Calculated properties

Task: estimate the DFT (PBEsol) result for Ag₃Sb (space group Pmmn) (+1% isotropic strain within the (010) plane).
Answer: mean density of states in a window of roughly ±0.2 eV centred on EF 0.230 states/eV per atom, total energy per atom referenced to zero strain 1.440 meV atom⁻¹ and average in-plane stress (σxx + σyy)/2 (tensile > 0) 1.225 GPa